First-principles data

CdMn2NAs (Cmcm, orthorhombic) | DFT-PBEsol | density ρ: 7.612 g cm⁻³ | mean nearest-neighbor separation: 2.041 angstrom | a: 3.609 angstrom | cell length b: 11.00 angstrom | c: 6.842 angstrom | ⟨d⟩ from the Cd site to its 4 NNs: 2.563 angstrom
Ga2NSb (Pmc21), at 8 GPa | hybrid DFT (HSE06) | theoretical electronic band gap: 0.00 eV
SnPbGe7Si (Cm, monoclinic) | optPBE-vdW | electronic density of states near the Fermi level (within about 0.4 eV): 0.100 states/eV per atom
Mg3Sn2ZnO6 (Pm) | mTASK | theoretical direct band gap: 3.069 eV
Ba2LaNbO6 (C2/m), -1% uniaxial strain along [010] | DFT (r2SCAN) | strain energy: 0.736 meV per atom | tension-positive uniaxial stress: -1.462 GPa
Mg2AsPS6 (R3) | r2SCAN+D3(BJ) | CBM effective mass: 0.66 m_e
NaZnP (P-6m2, hexagonal) | DFT (r2SCAN) | density ρ: 3.224 g cm⁻³ | mean nearest-neighbor separation: 2.603 angstrom | a: 3.984 angstrom | c: 4.473 angstrom | ⟨d⟩ from the Na site to its 12 NNs: 3.208 angstrom
MgAg2SnS4 (I-4) | DFT (r2SCAN) | bulk elastic modulus: 57 GPa
ZrNbAl2Ga2 (Imm2, orthorhombic) | hybrid DFT (HSE06) | electronic density of states near the Fermi level (within about 0.4 eV): 0.325 states/eV per atom | Voigt–Reuss–Hill shear modulus: 92.48 GPa | aggregate Young's modulus Y (VRH): 226.4 GPa | maximum phonon frequency at Γ (simulation cell): 469.9 cm-1 | mixing energy relative to ZrNbAl4 and ZrNbGa4 in the F-43m structure: -34.00 meV per atom | Poisson's ratio (Hill): 0.224
HfSnS2Se2 (Cm, monoclinic) | rVV10 | lowest Γ-point phonon frequency excluding acoustic modes (imaginary reported as negative): 43.08 cm-1
NaBaSF (P4/nmm, tetragonal) | PET-MAD-S 1.6 (machine-learned potential) | bulk elastic modulus: 42 GPa
ordered AlAs0.75Sb0.25 (Pmm2, orthorhombic) | GFN1-xTB (tight binding) (remark: without LO-TO splitting) | highest optical phonon frequency at Γ: 358 cm-1
Al3AsSb2 (I-4m2, tetragonal), -3.6% biaxial strain in the (001) plane | HLE16 | theoretical electronic band gap: 1.38 eV
GeTiO4 (Cc), on the lattice of GeSiO4 | DFT-PBEsol | ⟨ε∞⟩: 3.268 | n_avg (long-wavelength limit, mean over directions): 1.808
Cu3AsSe4 (P-43m), at 0.5 GPa | DFT (r2SCAN) | electronic density of states near the Fermi level (within about 0.2 eV): 0.360 states/eV per atom
GaAlSTe2 (Cc) | AK13 | ⟨ε∞⟩: 5.930 | n_avg (long-wavelength limit, mean over directions): 2.435